trigonal PtCu₅Al₄ (space group P3m1), -1.2% biaxial strain in the (0001) plane by SevenNet-l3i5 (machine-learned potential) => mean atomic volume 13.7 Å3/atom
Pd8Cd (space group I4/mmm) by GFN1-xTB (tight binding) => mean atomic volume 16.0 Å3/atom
tetragonal MnPt₁₄Sn (space group P4/mmm) by HSE06 => electronic DOS in a window of about ±0.4 eV centered on the Fermi energy 0.658 states/eV per atom, spin polarisation near the Fermi level -11.21 %, max. atomic spin moment ms 4.387 μB
Zr3TaSe8 (space group P-3m1) by rev-vdW-DF2 => E_f -1.20 eV atom⁻¹
monoclinic SbSeCl (space group Pm) by HSE06+D3(BJ) => calculated band gap Eg 1.20 eV
rhombohedral HfTi₂Cr₂N₅ (space group R3̄m) by HSE06 (remark: not the ground state) => magnetic moment per atom 0.53 μ_B/atom
monoclinic Ta₂Ru₃CrN₆ (space group C2/m) by r²SCAN => mean atomic volume 10.0 Å3/atom
tetragonal Mn₂Zn₂N (space group P4/mmm) by WC => mean atomic volume 12.2 Å3/atom
orthorhombic Rh₅CuAl₆ (space group Cmmm) by r²SCAN => bulk modulus B0 199 GPa
PbSnSe2 (space group Amm2) by LDA (remark: doubtful: the gap is so narrow that the bands may be inverted) => harmonic mean of the directional hole effective masses 0.074 mₑ
tetragonal Pt₅Ni (space group P4/mmm), spins ferromagnetic by PBEsol => E_f -0.03 eV atom⁻¹
Ag2UO4 (space group Cmmm) by r²SCAN (remark: doubtful) => average high-frequency dielectric constant 5.029, polarization-averaged long-wavelength refractive index 2.242